{"formula": "slab model of the monoclinic ZrO2 (-111) surface (P21/c, free-standing, 6 cation layers)", "case": "clean, co-doped with 1 Al_Zr + 1 F_O per 44 Å² cell in the outermost cation layer", "xc": "r2SCAN+rVV10", "remark": "this method missed its lab check", "energy change on moving Al from the slab center to the given site (negative if downhill) [eV per Al]": -1.017}
{"formula": "vacuum-separated HfO2 (101) slab containing 6 cation planes and constructed from the tetragonal structure (space group P42/nmc)", "case": "indexed on a 3.6 × 3.6 × 5.2 Å cell, with 2 H2O taken up on each face, doped with 2 Al for Hf and 1 O vacancy per 45 Å² cell, dopants in the outermost cation layer at the face with the lower vacuum level before doping", "xc": "r2SCAN+rVV10", "remark": "this method missed its lab check; includes the doped film's leaving its phase", "energy change on moving Al from the slab center to the given site (negative if downhill) [eV per Al]": -0.555}
{"formula": "P-3m1 hexagonal La2O3 (0001) film, free-standing, 6 cation layers", "case": "bare (2×2) cell, 1 Al_La per 53 Å², dopants in the cation layer beneath the outermost one, indexed on a 3.9 × 3.9 × 6.1 Å cell", "xc": "LDA on r2SCAN+rVV10 geometries", "remark": "the same calculation in r2SCAN+rVV10 missed its lab check", "energy change on moving Al from the slab center to the given site (negative if downhill) [eV per Al]": -0.232}
{"formula": "free-standing wurtzite (P6_3mc) GaN(0001) slab with 7 cation layers", "case": "2×2 supercell, 3 × (OH⁻ on the +P face, H⁺ on the −P face), 1 Al_Ga per 35 Å² cell in the outermost −P cation layer", "xc": "one-shot HSE06 on r2SCAN+rVV10 orbitals and geometries", "remark": "the same calculation in r2SCAN+rVV10 missed its lab check", "energy change on moving Al from the slab center to the given site (negative if downhill) [eV per Al]": 0.002}